Simulation summary

At the PBEsol on HSE06 geometries level, Cu(Si) in 3C-SiC (F-43m) (3C polytype, charge +1, spin 1, about C3v symmetry, nucleus: C with 4 Si at 1.89 Å, 4.73 Å from the atom with the most spin, mean of 3 alike) shows an isotropic ¹³C hyperfine coupling a of 2.51 MHz, an axial ¹³C hyperfine coupling b (A∥ = a + 2b) of 1.45 MHz and a net spin on the atom (in its Voronoi cell) of 0.024 electrons.

At the PBEsol on HSE06 geometries level, the Mg(C)-O(C) complex in C (Fd-3m) (charge +2, spin 1, about C3v symmetry, nucleus: C with 4 C at 1.53 to 1.54 Å, 3.71 Å from the atom with the most spin, mean of 6 alike) shows an isotropic ¹³C hyperfine coupling a of 2.11 MHz, an axial ¹³C hyperfine coupling b (A∥ = a + 2b) of 0.89 MHz and a net spin on the atom (in its Voronoi cell) of 0.011 electrons.